Computed values

Task: estimate the r2SCAN result for orthorhombic PdCuAl3 [Cmc21].
Answer: Bader volume averaged over Pd sites 25.9 Å³, Bader volume averaged over Cu sites 17.9 Å³ and Bader volume averaged over Al sites 9.1 Å³

Q: What does r2SCAN give for TaPd3Zn2 [P4/mmm]?
A: The Bader volume averaged over Ta sites is 14.6 Å³, the Bader volume averaged over Pd sites is 16.9 Å³ and the Bader volume averaged over Zn sites is 11.3 Å³.

Task: estimate the r2SCAN result for tetragonal Mg4InSn [P4/mmm].
Answer: Bader volume averaged over Mg sites 8.9 Å³, Bader volume averaged over In sites 59.8 Å³ and Bader volume averaged over Sn sites 60.1 Å³

Q: What does r2SCAN give for triclinic Ni4CuZn7 [P-1]?
A: The Bader volume averaged over Ni sites is 12.4 Å³, the Bader volume averaged over Cu sites is 12.5 Å³ and the Bader volume averaged over Zn sites is 11.9 Å³.

Task: estimate the r2SCAN result for RhPtSb4 [P21/c].
Answer: Bader volume averaged over Rh sites 19.6 Å³, Bader volume averaged over Pt sites 22.9 Å³ and Bader volume averaged over Sb sites 23.2 Å³

Task: estimate the r2SCAN result for hexagonal SrInSi [P63/mmc].
Answer: Bader volume averaged over Sr sites 20.8 Å³, Bader volume averaged over In sites 29.7 Å³ and Bader volume averaged over Si sites 32.3 Å³

Q: What does r2SCAN give for Y3Cu7Al2 [R-3m]?
A: The Bader volume averaged over Y sites is 15.7 Å³, the Bader volume averaged over Cu sites is 17.9 Å³ and the Bader volume averaged over Al sites is 10.6 Å³.

Task: estimate the r2SCAN result for Co2Rh9Ir [P4/mmm].
Answer: Bader volume averaged over Co sites 10.2 Å³, Bader volume averaged over Rh sites 14.0 Å³ and Bader volume averaged over Ir sites 15.1 Å³

Q: What does r2SCAN give for hexagonal Sc3Zr2Sb3 [P63/mcm]?
A: The Bader volume averaged over Sc sites is 14.6 Å³, the Bader volume averaged over Zr sites is 17.3 Å³ and the Bader volume averaged over Sb sites is 34.8 Å³.

Q: What does r2SCAN give for orthorhombic Ba4GaIr2O10 [Cmc21]?
A: The Bader volume averaged over Ba sites is 22.7 Å³, the Bader volume averaged over Ga sites is 7.4 Å³, the Bader volume averaged over Ir sites is 11.3 Å³ and the Bader volume averaged over O sites is 13.1 Å³.

Q: What does r2SCAN+rVV10 give for triclinic K4NiP2S8 [P-1]?
A: The Bader volume averaged over K sites is 21.4 Å³, the Bader volume averaged over Ni sites is 13.9 Å³, the Bader volume averaged over P sites is 10.4 Å³ and the Bader volume averaged over S sites is 31.8 Å³.

Q: What does r2SCAN+U give for cubic SrNi3Rh4O12 [Im-3]?
A: The Bader volume averaged over Sr sites is 14.1 Å³, the Bader volume averaged over Ni sites is 9.2 Å³, the Bader volume averaged over Rh sites is 10.8 Å³ and the Bader volume averaged over O sites is 10.3 Å³.